DFT results

With optB86b-vdW, we obtain for the NbCu2(11-20) surface (P6/mmm) (8.5 Å film) a work function of 4.96 eV.
With GGA-PBEsol, we obtain for the Ta4Mo5(110) surface (I4/mmm) (6.8 Å film) a work function of 4.77 eV.
With r²SCAN, we obtain for the RuCo2Ni2Al5(010) surface (Amm2) (8.0 Å film) (remark: doubtful) a work function of 4.83 eV.
Calculations on a (100) film of Au3SbBi2 (about 14 Å thick ({11-20} on the underlying hexagonal axes), with Pb for the outermost Bi) with HSE (remark: doubtful: this k-mesh is coarse for a metal) yield a work function of 3.92 eV.
Calculations on the FePt2Ni(100) surface (I-4m2) (9.3 Å film) with r²SCAN yield a work function of 4.90 eV.
Calculations on the FeCo5Al6(010) surface (Cmmm) (18.0 Å film) with r2SCAN+rVV10 yield a work function of 4.92 eV.
Calculations on a neutral Te vacancy (site 6 of 8) in a sheet of Zr2TiPdTe8 (36-atom cell) with DFT-LDA (remark: doubtful) yield a work function of 4.95 eV.
With HSE12s, we obtain for the Sc4Ir3(0001) surface (R-3m) (7.3 Å film) a work function of 2.85 eV.
Calculations on a thin film exposing the (100) face of BaZn2Sb2 (about 13 Å thick (on the ordered crystal's own axes)) with GGA-PBEsol yield a work function of 3.73 eV.
With r²SCAN, we obtain for the Ca3CuN2O(110) surface (P4/mmm) (4.9 Å film) a work function of 3.24 eV.
Calculations on the B5As3Sb2(100) surface (C2) (3.9 Å film) with TM (remark: doubtful) yield a work function of 4.66 eV.
With r²SCAN, we obtain for the (10-10) surface of Mg4Pd2Ag3 (P-3m1) (11.7 Å film) a work function of 3.90 eV.
With DFT-LDA, we obtain for the ScAsTe(010) surface (Pnma) (3.9 Å film) a work function of 4.97 eV.
Calculations on the MgMnPd6(100) surface (I4mm) (3.9 Å film) with AM05 yield a work function of 4.50 eV.
Calculations on the Fe2CoPtB2(110) surface (Fmm2) (3.7 Å film) with r²SCAN yield a work function of 4.58 eV.
With HSE, we obtain for the (001) surface of Ca3MgIn (Cmcm) (5.4 Å film) a work function of 2.91 eV.